First-principles data

diamond (C), substitutional Ru dopant (RuC), q = +1, S = 1/2, n_def = 1 × 10²⁰ cm⁻³, no scattering by free electrons or holes | r2SCAN + T-matrix and Boltzmann transport (remark: this method missed its lab check on dopants that give free carriers; leaves out scattering by the defect's spin or reorientation; rough, as its electronic state depends on the k-points; sensitive to a small gap between the defect's levels) | mean phonon relaxation rate due to defect scattering at 4 THz: 11 ns⁻¹ | mean phonon relaxation rate due to defect scattering at 6 THz: 1100 ns⁻¹ | mean phonon relaxation rate due to defect scattering at 8 THz: 68 ns⁻¹ | mean phonon relaxation rate due to defect scattering at 12 THz: 80 ns⁻¹ | mean phonon relaxation rate due to defect scattering at 16 THz: 140 ns⁻¹ | mean phonon relaxation rate due to defect scattering at 24 THz: 120 ns⁻¹
α-cristobalite SiO2(101) surface with 4.9 single silanols/nm², etch step (*O)SiF3 + ClF3(g) → *OClF2 + SiF4(g) (ClF3 breaking the last Si-O back bond; once the site has reacted with 2 HF), simulation cell of 1.63 nm² | r2SCAN+rVV10 (remark: this method missed its lab check on barriers; a higher saddle may lie on the way; a lower path may exist; the saddle covers only a later part of the step; the saddle covers only part of the step) | reverse activation barrier with respect to the adsorbed final state: 0.58 eV
ZnTe (F-43m, #216), under (111)[-1-12] shear, all other stress components relaxed | r2SCAN | volumetric strain at a shear strain of 1.4%: 0.0 % | volumetric strain at a shear strain of 3.5%: 0.0 % | volumetric strain at a shear strain of 7%: -0.1 % | volumetric strain at a shear strain of 10.5%: -0.1 % | volumetric strain at a shear strain of 14%: -0.2 % | volumetric strain at a shear strain of 17.5%: -0.3 %
amorphous InGaO_x (In/Ga = 1/5), Ga atom (with a share of the trapped electrons; neighbours O at 1.89, 1.89 and 1.92 Å; nearest metal Ga at 2.45 Å; 2.78 Å from the defect) at interstitial H (charge -1; as a hydroxyl; nearest metals Ga at 2.3 Å, Ga at 2.8 Å, Ga at 2.8 Å, Ga at 2.8 Å and Ga at 3.2 Å) | r2SCAN (remark: such values missed their lab check; a learned potential made the glass; the structure isn't a minimum in HSE06; metals trap two of the electrons, and in HSE06 such forms are almost never as stable as charge +1) | ⁷¹Ga quadrupole coupling C_Q (eQV_zz/h): -24.4 MHz | quadrupole asymmetry parameter η: 0.27